First-principles data

Al on Ga's site with added H near the interface of amorphous Al2O3 on β-Ga2O3(-201), β-Ga2O3, d = 0.5 Å from interface 1 by HSE06 hybrid DFT (remark: one site in one model; not checked against measurements) => binding energy (positive if bound) relative to a free H atom (Fermi level at the VBM of β-Ga2O3) 5.51 eV, binding energy (positive if bound) relative to a free H atom (Fermi level at mid-gap of β-Ga2O3) 3.42 eV, binding energy (positive if bound) relative to a free H atom (Fermi level at the CBM of β-Ga2O3) 1.32 eV
nitrogen dangling bond with two Si neighbours and one Ga neighbour plus an added H atom, near the interface of Si3N4 grown on the polar faces of Al0.25Ga0.75N, 1.3 Å inside a-Si3N4, from interface 1, the metal face (0001) of Al0.25Ga0.75N against Si3N4 by r2SCAN meta-GGA (remark: one site in one model; the carrier is trapped on other atoms nearby; a lower structure may be missing; a form with H as a separate proton is probably lower; not checked against measurements) => binding energy (positive if bound) relative to a free H atom (charge 0 before and after) 4.36 eV
Si on Ga's site with added H near the interface of Al2O3 on GaN(0001), 3.5 Å into the GaN from interface 1, the Ga face, (0001), of GaN against Al2O3 by HISS (remark: one site in one model; the passivant doesn't stay bonded at the defect; its depth differs with its charge; not checked against measurements) => binding energy (positive if bound) relative to a free H atom (Fermi level at the VBM of GaN) 3.67 eV, binding energy (positive if bound) relative to a free H atom (Fermi level at mid-gap of GaN) 1.64 eV
V_Si plus added H close to the interface between Si4O5N2 and Si(001), depth in Si = 1.0 Å, relative to interface 1 by HISS (remark: one site in one model; the defect moves or rebonds away from this site; not checked against measurements) => binding energy (positive if bound) relative to a free H atom (charge 0 before and after) 3.49 eV, binding energy (positive if bound) relative to a free H atom (Fermi level at the CBM of Si) 3.57 eV
C on O's site with added H near the interface of amorphous HfO2 on amorphous InGa3Zn2O8, 1.9 Å into the amorphous InGa3Zn2O8 from interface 1 by HISS (remark: one site in one model; includes a wider rearrangement of the stack; the passivant doesn't stay bonded at the defect; not checked against measurements) => binding energy (positive if bound) relative to a free H atom (charge +4 before and after) 0.13 eV, binding energy (positive if bound) relative to a free H atom (charge +2 before and after) 0.15 eV
Al on Ga's site with added H near the interface of amorphous SiO2 on β-Ga2O3(-201), 2.5 Å into the β-Ga2O3 from interface 1 by r2SCAN meta-GGA (remark: one site in one model; includes a wider rearrangement of the stack; its depth differs with its charge; not checked against measurements) => binding energy (positive if bound) relative to a free H atom (charge +2 before and after) 3.98 eV
a Si vacancy with added H near the interface of amorphous SiO2 on amorphous InGaZnO4, 1.8 Å into the amorphous SiO2 from interface 1 by HISS (remark: one site in one model; includes a wider rearrangement of the stack; an unsure charge correction; the passivant doesn't stay bonded at the defect; the defect moves or rebonds away from this site; not checked against measurements) => binding energy (positive if bound) relative to a free H atom (charge -2 before and after) 3.38 eV, binding energy (positive if bound) relative to a free H atom (Fermi level at the CBM of amorphous InGaZnO4) 4.17 eV
oxygen vacancy with incorporated hydrogen near the interface between amorphous Al2O3 and the amorphous SiO2 beneath it, depth in a-Al2O3 = 5.2 Å, relative to interface 1 by HISS (remark: one site in one model; includes a wider rearrangement of the stack; the carrier is trapped on other atoms nearby; not checked against measurements) => binding energy (positive if bound) relative to a free H atom (charge 0 before and after) 2.36 eV